Relaxed structures from a DFT study of C on Ge's site next to a vacancy of Ge in Ge (Fd-3m)

They can include metastable forms and reference structures, such as a clean host or a free molecule. Learned potentials proposed many of the starting structures, and made any amorphous part.

A periodic cell (CGe254, charge -2, net moment 2 μB), relaxed in r2SCAN:
255
Lattice="-11.352 11.352 11.352 11.352 -11.352 11.352 11.352 11.352 -11.352" pbc="T T T"
Ge 12.762 9.935 -9.927
Ge 14.187 8.514 -8.511
Ge 11.332 11.359 -8.52
Ge 12.769 7.093 -7.087
Ge 9.909 9.938 -7.1
Ge 8.515 5.681 -5.672
Ge 14.19 5.674 -5.661
Ge 11.34 8.517 -5.676
Ge 8.441 11.376 -5.745
Ge 7.089 9.936 -4.28
Ge 9.893 12.763 -4.297
Ge 7.024 15.587 -4.34
Ge 12.793 4.239 -4.228
Ge 7.123 4.255 -4.232
Ge 9.941 7.087 -4.244
Ge 12.767 9.91 -4.238
Ge 11.329 11.352 -2.858
Ge 8.472 14.192 -2.886
Ge 5.674 17.02 -2.858
Ge 2.834 2.836 -2.833
Ge 8.562 2.84 -2.796
Ge 14.218 2.844 -2.778
Ge 19.838 2.824 -2.811
Ge 5.678 5.68 -2.839
Ge 11.369 5.665 -2.819
Ge 17.01 5.663 -2.809
Ge 8.511 8.518 -2.848
Ge 14.187 8.476 -2.804
Ge 5.675 11.353 -2.85
Ge 7.105 1.418 -1.416
Ge 4.258 4.26 -1.419
Ge 12.795 7.024 -1.351
Ge 7.107 7.09 -1.42
Ge 4.261 9.934 -1.428
Ge 9.935 9.925 -1.422
Ge 1.426 12.772 -1.427
Ge 7.092 12.77 -1.429
Ge 4.256 15.608 -1.427
Ge 1.417 18.452 -1.413
Ge 12.921 1.371 -1.287
Ge 18.377 1.483 -1.35
Ge 10.015 4.236 -1.349
Ge 15.705 4.179 -1.339
Ge 8.526 0.001 0.001
Ge 5.679 2.838 -0.001
Ge 2.832 5.688 -0.012
Ge 8.534 5.668 0.002
Ge 5.679 8.51 -0.004
Ge 11.361 8.502 -0.001
Ge 2.842 11.352 -0.002
Ge 8.515 11.35 -0.005
Ge 0.006 14.184 0
Ge 5.677 14.191 -0.003
Ge 2.841 17.027 0
Ge 11.472 2.811 0.098
Ge 14.231 5.568 0.077
Ge 16.779 2.567 0.242
Ge 14.498 0.139 0.274
Ge 18.362 4.175 1.323
Ge 12.855 -1.369 1.379
Ge 18.387 -1.375 1.428
Ge 4.255 1.419 1.416
Ge 9.952 1.416 1.419
Ge 21.25 1.418 1.414
Ge 1.409 4.262 1.411
Ge 7.103 4.255 1.42
Ge 4.254 7.096 1.417
Ge 9.951 7.083 1.423
Ge 15.611 7.086 1.417
Ge 1.418 9.934 1.417
Ge 7.098 9.929 1.418
Ge -1.417 12.769 1.422
Ge 4.259 12.771 1.42
Ge 1.419 15.61 1.422
Ge 12.934 4.111 1.68
Ge 16.747 0.139 2.529
Ge 8.555 -2.801 2.839
Ge 19.834 -2.813 2.822
Ge 5.678 0 2.834
Ge 11.462 0.081 2.811
Ge 2.83 2.839 2.836
Ge 8.529 2.84 2.837
Ge 19.803 2.842 2.81
Ge 16.95 5.568 2.796
Ge -0.016 5.673 2.838
Ge 5.676 5.674 2.835
Ge 2.835 8.514 2.841
Ge 8.523 8.507 2.841
Ge 14.191 8.507 2.837
Ge -0.008 11.34 2.845
Ge 5.677 11.349 2.844
Ge -2.835 14.19 2.843
Ge 2.84 14.191 2.845
Ge 8.509 14.188 2.841
Ge -0.005 17.033 2.84
Ge 14.179 -2.827 2.85
Ge 11.375 5.663 2.852
C 13.874 3.158 3.154
Ge 18.312 1.368 4.106
Ge 12.931 1.679 4.098
Ge 15.348 4.111 4.095
Ge 10.008 -1.354 4.239
Ge 15.652 -1.371 4.175
Ge 7.103 1.42 4.25
Ge -1.45 4.238 4.234
Ge 7.12 -4.232 4.257
Ge 18.443 -4.245 4.257
Ge 4.259 -1.418 4.257
Ge 1.409 1.412 4.258
Ge 4.254 4.258 4.257
Ge 9.933 4.271 4.266
Ge 1.41 7.093 4.259
Ge 7.088 7.099 4.258
Ge 12.759 7.107 4.269
Ge -1.438 9.91 4.26
Ge 4.251 9.935 4.265
Ge 9.928 9.943 4.259
Ge -4.245 12.768 4.271
Ge 1.418 12.764 4.266
Ge 7.088 12.775 4.267
Ge -1.415 15.608 4.267
Ge 4.264 15.614 4.267
Ge 14.218 0.079 5.565
Ge 16.93 2.81 5.556
Ge 8.512 -5.673 5.682
Ge 14.188 -5.679 5.68
Ge 5.677 -2.835 5.678
Ge 11.363 -2.827 5.664
Ge 17.007 -2.816 5.652
Ge 2.831 -0.011 5.684
Ge 8.53 0.003 5.665
Ge -0.018 2.839 5.665
Ge 5.676 2.832 5.669
Ge 11.375 2.854 5.653
Ge -2.858 5.664 5.659
Ge 2.836 5.681 5.681
Ge 8.505 5.682 5.68
Ge 14.175 5.663 5.653
Ge 0 8.517 5.688
Ge 5.674 8.518 5.684
Ge 11.344 8.529 5.683
Ge -2.818 11.352 5.698
Ge 2.844 11.359 5.695
Ge 8.51 11.355 5.684
Ge -5.66 14.192 5.691
Ge 0.01 14.191 5.693
Ge 5.672 14.191 5.696
Ge 12.789 -1.354 7.02
Ge 7.093 -7.088 7.113
Ge 12.769 -7.095 7.099
Ge 4.267 -4.262 7.105
Ge 9.939 -4.244 7.088
Ge 15.614 -4.249 7.083
Ge 7.106 -1.415 7.086
Ge 4.254 1.417 7.093
Ge 9.953 1.424 7.075
Ge 15.608 1.416 7.076
Ge 1.408 4.256 7.09
Ge 7.091 4.253 7.092
Ge 12.762 4.272 7.095
Ge -1.432 7.087 7.086
Ge 4.252 7.105 7.108
Ge 9.929 7.1 7.099
Ge 15.605 7.083 7.077
Ge -4.254 9.925 7.092
Ge 1.425 9.939 7.118
Ge 7.088 9.941 7.106
Ge -7.093 12.773 7.099
Ge -1.379 12.764 7.134
Ge 4.262 12.77 7.129
Ge 11.345 -5.673 8.516
Ge 8.514 -2.836 8.514
Ge 14.189 -2.802 8.473
Ge 5.678 -0.002 8.508
Ge 11.363 0.003 8.497
Ge 2.832 2.838 8.51
Ge 8.526 2.839 8.502
Ge 14.191 2.84 8.499
Ge -0.004 5.682 8.513
Ge 5.675 5.671 8.511
Ge 11.347 5.683 8.523
Ge -2.828 8.518 8.517
Ge 2.854 8.539 8.545
Ge 8.51 8.516 8.517
Ge 14.187 8.507 8.505
Ge -5.671 11.35 8.513
Ge 5.694 11.356 8.549
Ge 11.343 11.356 8.518
Ge 0.069 11.376 8.586
Ge 12.761 -9.929 9.939
Ge 9.914 -7.088 9.934
Ge 7.099 -4.261 9.929
Ge 12.771 -4.233 9.907
Ge 4.258 -1.424 9.932
Ge 9.941 -1.415 9.922
Ge 1.405 1.416 9.921
Ge 7.102 1.418 9.926
Ge -1.445 4.256 9.905
Ge 4.251 4.258 9.933
Ge 9.935 4.253 9.937
Ge -4.256 7.09 9.921
Ge 1.419 7.107 9.937
Ge 7.097 7.082 9.93
Ge -7.095 9.929 9.929
Ge -1.396 9.936 9.939
Ge 9.921 9.941 9.94
Ge 4.252 9.976 9.991
Ge 2.834 -0.001 11.345
Ge 8.519 -0.002 11.35
Ge -0.015 2.84 11.336
Ge 5.681 2.84 11.347
Ge -2.836 5.681 11.35
Ge -5.673 8.51 11.349
Ge 5.694 8.511 11.336
Ge 8.477 11.355 11.335
Ge 11.331 -8.514 11.356
Ge 8.482 -5.691 11.37
Ge 5.677 -2.843 11.35
Ge 11.349 -2.836 11.351
Ge 2.84 5.684 11.356
Ge 8.517 5.671 11.353
Ge 0.026 8.538 11.373
Ge 11.343 8.518 11.353
Ge -8.521 11.349 11.35
Ge 9.921 -4.264 12.761
Ge 1.42 -1.422 12.771
Ge 7.095 -1.424 12.769
Ge -1.423 1.421 12.769
Ge 4.26 1.419 12.768
Ge -4.256 4.261 12.77
Ge 1.413 4.258 12.762
Ge 7.094 4.258 12.776
Ge -7.093 7.096 12.773
Ge -1.406 7.105 12.766
Ge 4.256 7.114 12.771
Ge 9.919 7.105 12.776
Ge -4.248 9.934 12.767
Ge 8.48 -2.876 14.192
Ge 0.001 0.002 14.187
Ge 5.682 -0.001 14.194
Ge 2.84 2.841 14.188
Ge -5.664 5.688 14.196
Ge -0.004 5.673 14.192
Ge 5.672 5.684 14.188
Ge 7.027 -4.328 15.585
Ge 4.256 -1.422 15.607
Ge 1.419 1.422 15.609
Ge -1.423 4.257 15.611
Ge 4.266 4.258 15.615
Ge 1.424 7.09 15.604
Ge 5.677 -2.85 17.018
Ge 2.841 0.002 17.027
Ge -0.005 2.836 17.032
Ge 1.417 -1.409 18.452
Ge -1.431 1.429 18.459
